First-principles data

cluster of 3 Nb atoms on the bare GaN(10-10) surface, lowest-lying isomer found, unreacted with the support by DFT (PBEsol) (remark: the same calculation in r2SCAN+rVV10 missed its lab check; the intact adatom is only metastable; the flat form isn't level) → Eb = [n E_adatom/slab − E_cluster/slab − (n − 1) E_slab]/n 0.44 eV
supported cluster of 2 tungsten atoms on bare β-Si3N4(0001), lowest-lying isomer found, unreacted with the support by r2SCAN+rVV10 (remark: this method missed its lab check; the intact adatom is only metastable; rests on an intact structure that is metastable against reacting with the surface; the surface is metastable, as it has a lower form; the flat form isn't level) → Eb = [n E_adatom/slab − E_cluster/slab − (n − 1) E_slab]/n 0.00 eV, energy required to detach a single atom from the cluster onto the bare surface as an isolated adatom 0.01 eV